Calculated properties

We ran r2SCAN+rVV10 on P-3m1 ZrSe2(0001) on P-4m2 AlGaAs2(112) [zincblende (110)] and found that its work of separation is 0.244 J/m2, its shortest interatomic distance across the interface is 3.48 angstrom and its potential step due to the interface dipole is 0.154 eV.
When rhombohedral NiS (10-11) covered by hexagonal Ti (10-10) is calculated with r2SCAN+rVV10, the work of separation is 5.06 J/m2, the shortest interatomic distance across the interface is 2.34 angstrom and the contact potential difference Φ(Ti) − Φ(NiS) is -1.20 eV.